r²SCAN+rVV10 run on otherwise H-covered Ge(110), reaction CH3* + H* → CH4(g) (recombinative desorption) at two top atoms that face each other across a trough (Ge-CH3 and Sn-H), 1.36 nm² cell finished: zero-point vibrational correction to E_a, from the start of the path = -0.09 eV, change in the reaction energy on including ZPE, with the products fully separated = 0.04 eV
hybrid DFT (HSE06) run on an N dangling bond (backed by three Ga) near the interface of Si3N4 on GaN(1-100), 0.8 Å into the GaN from interface 1 (remark: one site in one model; the carrier is trapped on other atoms nearby; this method failed its lab check on Si and SiC) finished: vertical trap level above E_V of GaN, charge state +1 → 0 = 1.73 eV, E(q = 0, geometry of q = +1) − E(q = 0, relaxed geometry) = 0.76 eV, total mass-weighted displacement, +1/0 = 2.1 amu^½ Å
optB88-vdW//rev-vdW-DF2 run on the reaction AlCl3* → AlCl2* + Cl* on Al/Cu-terminated θ-CuAl2(101) (remark: the same calculation in rev-vdW-DF2 missed its lab check) finished: E_TS − E_IS, with the adsorbed reactant as initial state = 0.06 eV, transition-state energy referenced to the vapour-phase reactant = -1.55 eV
rev-vdW-DF2//r²SCAN+rVV10 run on clean Rh(111), reaction SiMe3* → SiMe2* + Me* (further dissociation; following SiMe3(NMe2) → SiMe3* + NMe2*; the grafted Si is bonded to one Rh of the surface), lateral cell area of 0.99 nm² (remark: not checked against measurements; its electronic state is in doubt; r2SCAN+rVV10's magnetism here may be an artefact) finished: barrier height = 0.12 eV, reverse barrier = 0.23 eV
HISS run on an O vacancy with 2 La in place of 2 Hf beside it near the interface of amorphous HfO2 on amorphous SiO2, 2.7 Å into the amorphous HfO2 from interface 1 (remark: one site in one model; shallow levels aren't counted; includes a wider rearrangement of the stack) finished: q(E_F = E_VBM), a-HfO2 = 2 e, charge state of lowest formation energy at the conduction band minimum of amorphous HfO2 = -2 e
DFT (r2SCAN) run on As vacancy with added S near the interface of Al2O3 on cation-terminated In0.5Ga0.5As(001), 2.0 Å into In0.5Ga0.5As from interface 1 (cation-terminated top (001) face of In0.5Ga0.5As, in contact with Al2O3) (remark: one site in one model; one charge is only metastable; the same calculation in HSE06 missed its lab check) finished: E_t − E_v (+1/0), In0.5Ga0.5As = 1.15 eV, E_t − E_v (+1/-1), In0.5Ga0.5As = 1.07 eV, E_t − E_v (0/-1), In0.5Ga0.5As = 1.00 eV
r²SCAN+rVV10//rev-vdW-DF2 run on the reaction CH3CH2I* → CH2CH2I* + H* on Mo(110) precovered with 5.3 I per nm², 1.12 nm² cell (remark: the same calculation in rev-vdW-DF2 missed its lab check on clean surfaces' barriers; the barrier may be too high, as the path starts above the reactants' lowest state; the saddle is mainly another motion than the bond's breaking; further bonds break past the saddle) finished: E_TS − E_IS, with the adsorbed reactant as initial state = 0.69 eV
rev-vdW-DF2 on r²SCAN+rVV10 geometries run on amorphous porous organosilicate (SiCOH) with a 2:3 molar ratio of methyl groups to silicon (Si27C18O45H54 structural model), one NO molecule, at the minimum-energy site of one simulation cell, centre 2.82 Å from the closest atom of the guest-free glass, closest contact N···H = 2.67 Å (remark: not checked against measurements; the glass is a bond-switching model; the search can miss sites where the gas takes an electron or reacts) finished: incorporation energy relative to the isolated gas species (negative if bound) = -0.24 eV
r²SCAN+rVV10 run on (101)-oriented alpha-cristobalite SiO2 with a silanol number of 4.9 OH/nm2 (all single silanols), reaction O-Sn(NMe2)3* + H2 → O-SnH(NMe2)2* + HNMe2 (co-reactant's ligand exchange; following O-H* + Sn(NMe2)4 → O-Sn(NMe2)3* + HNMe2; the grafted Sn is bonded to one O of the surface), lateral cell size 1.63 nm² finished: slab HOMO energy vs. vacuum before reaction = -5.10 eV, energy of the slab's lowest unoccupied state relative to the vacuum level before reaction = -1.63 eV, outward dipole moment of the cell at the transition state relative to the unreacted surface = -0.18 e Å
hybrid DFT (HSE06) run on interstitial H near the amorphous SiO2/β-Ga2O3(-201) interface, on the a-SiO2 side, 5.9 Å from interface 2, bonds: 1 O at charge +1, 1 Si at charge -1 (remark: one site in one model; a metastable level; includes a wider rearrangement of the stack; not converged with the cell's size; this method missed its lab check; includes rebonding) finished: total mass-weighted displacement, 0/-1 = 19.3 amu^½ Å
HSE06 on r²SCAN geometries run on amorphous Ga-Zn-O with Ga:Zn = 1:1, Ga atom (bonded to 4 O at 1.81 to 1.88 Å) (the higher in coupling of 2 such), quenched, defect-free, sample ID 7 (remark: such values missed their lab check; a learned potential made the glass) finished: ⁷¹Ga NMR quadrupolar coupling parameter C_Q = 17.0 MHz
LC-ωPBE-D3(BJ)/SMD//B3LYP-D4 with no outer waters run on aqueous conversion of [Hf(C6H6NO6)(OH)(H2O)3] (dodecahedral, singlet, ligand bound by 1 amine N and 3 carboxyl O) to [Hf(C6H6NO6)(OH)(H2O)2] (capped octahedral, singlet, ligand bound by 1 amine N and 3 carboxyl O), balanced by liquid water; ligand, in any protonation state: nitrilotriacetate (remark: not checked against measurements) finished: standard Gibbs energy change at 25 °C = -9.0 kJ/mol
HSE06 (relaxed in HSE06) run on O vacancy holding two H in amorphous In-Ga-Zn oxide (In:Ga:Zn = 1:3:6) (remark: a learned potential made the glass; not checked against measurements; a larger cell would probably lower r2SCAN's barrier at some sites) finished: site-to-site spread (1σ) in the lowest elementary-step reaction barrier from two metal-coordinated H to H2 at charge 0 = 0.36 eV
r²SCAN+rVV10 on rev-vdW-DF2 geometries run on uncoated RuAl(110) substrate, ordered monolayer of the phosphonic acid C4H11O3P (R-PO(OH)2 → RPO3H* + ½ H2, R = butyl), 3.99 molecules per square nanometre, with 1 in the computational cell (remark: this kind of calculation missed its lab check; r2SCAN+rVV10's magnetism here may be an artefact; such changes were mostly too negative) finished: ΔΦ = -1.07 eV
r²SCAN+rVV10 run on a single W adatom on Al(111) with Pb in a quarter of its top layer (remark: the adatom is metastable, as it's lower once it enters or rearranges the surface; the added element's arrangement is assumed) finished: adatom–Al bond length (shortest) at the most stable site = 2.51 Å, vertical distance above the outermost atom of the clean surface, at the minimum-energy site = 0.39 Å, Bader charge at the lowest-energy site = -1.97 e, adatom local spin magnetic moment, magnitude, by Hirshfeld analysis at the energetically most favorable site = 0.69 Bohr magnetons
DFT (PBEsol) run on cubic Au [Fm-3m], substitutional Hf on the Au site at the 1/2⟨110⟩ edge dislocation, slip vector 1/2⟨110⟩ on (111), line sense along ⟨112⟩, one defect per 10.0 Å of dislocation length finished: d_NN(Hf) in the bulk = 2.87 Å, Löwdin atomic charge on Hf (bulk) = -0.18 e
DD-r²SCAN run on β-Ga2O3, V_O–Al_Ga, with the O site 3-coordinated by Ga (⟨d⟩ = 1.91 Å) and the Ga site 6-coordinated by O (⟨d⟩ = 2.00 Å), net spin moment 0 μ_B at q = +2, 1 μ_B at q = +1, q = +2 metastable (remark: one charge is never the lowest (negative U); the pair isn't bound at some charges; one vibration describes it poorly; from an extrapolated curve; such values missed their lab check) finished: Huang–Rhys factor for lattice relaxation after the charge-state change +2 → +1, evaluated in charge state +1 = 90
r²SCAN on r²SCAN+rVV10 geometries run on bare, unpassivated (-111) surface of the monoclinic polymorph of ZrO2, F atom (bonded to C; one of 2 alike) of intact adsorbed CHF3, adsorption density 0.75 nm⁻² finished: F Bader charge (ground state) = -0.66 e, QTAIM charge of F in the presence of the core hole, including the hole's charge = 0.09 e, number of electrons gained by the adsorbate on core-hole formation from Bader analysis, which overestimates the charge transfer = 0.10, initial-state ΔBE(F 1s) range across like atoms (max − min) = 0.18 eV
HSE06 on r²SCAN geometries run on amorphous In-Ga-Zn oxide (In:Ga:Zn = 5:1:6), O atom (bonded to 1 In and 2 Zn; 3.20 Å from the defect) at an O vacancy with one H 3.7 Å away (charge -1; as H on metal; the missing O was bonded to 2 In and 2 Zn; the metals nearest to the vacant site are Zn at 1.8 Å, In at 2.0 Å, Zn at 2.3 Å, In at 2.7 Å and In at 3.4 Å) (remark: such values missed their lab check; a learned potential made the glass; it may ionize in a larger cell; metals trap two of the electrons, and in HSE06 such forms are almost never as stable as charge +1) finished: ¹⁷O NMR quadrupolar coupling parameter C_Q = -4.34 MHz
PBEsol on HSE06 geometries run on cubic diamond (C), V_C–Mg_C, q = -3, S = 1/2, approximately C_i symmetry (remark: not a gapped ground state in this method) finished: total carbon spin population = 0.97 electrons, total magnesium spin population = 0.03 electrons
ωB97M-V/C-PCM//B3LYP-D4 run on Ge–Si bond cleavage in Ge(SiH3)3-SiH3 (SiGe cluster model) by OH⁻ and N(CH3)4⁺ in aqueous solution, reactants plus 3 explicit H2O, preformed etchant complex conc. 1 M, direct non-adduct route (remark: this method missed its lab check) finished: Gibbs energy change ΔG for forming the prereaction complex from the separated reactants at 25 °C = 39.2 kJ/mol, G_rel of the intermediate after bond scission and attachment of a new group to the center (25 °C, reference: separated reactants) = 107.3 kJ/mol, relative Gibbs energy of TS2 (hydrogen transfer, 25 °C, separated reactants as zero) = 125.3 kJ/mol, G_rel of the product complex (25 °C, reference: infinitely separated reactants) = 34.1 kJ/mol
DD-PBE0 on HSE06 geometries run on beta-Si3N4, point defect Tc_Si, charge +1, spin 1, about Cs symmetry, nucleus: N with 2 Si at 1.76 Å and 1 Tc at 1.92 Å, 1.92 Å from the atom with the most spin finished: a_iso(¹⁴N) = -1.20 MHz, axial part b of the ¹⁴N hyperfine interaction (A∥ = a_iso + 2b) = 2.86 MHz, ¹⁴N NQCC = -1.55 MHz, local spin population from Voronoi analysis = 0.140 electrons
harmonic transition-state theory on r²SCAN+rVV10//rev-vdW-DF2 run on the reaction WH2(cyclo[CCHCHCHCH])(Cp)* → WH2(Cp)* + cyclo[CCHCHCHCH]* on W(110) (remark: the same calculation in rev-vdW-DF2 missed its lab check on barriers; an adsorbate's ring lies on the surface, and has nearly left its metal) finished: log10 of the forward rate constant in s⁻¹ at 200 °C = 1.4, log10 of the forward rate constant in s⁻¹ at 300 °C = 3.5, log10 of the forward rate constant in s⁻¹ at 400 °C = 5.0
DFT (r2SCAN) run on C diffusion along the coincidence interface of W(001) with TiN(001), coincidence-site match of 8:9 surface cells, θ = 45°, TiN strain -0.2%, -0.2% (remark: this method missed its lab check; an idealized interface) finished: E_seg relative to the most stable bulk W site (negative = bound) = -2.70 eV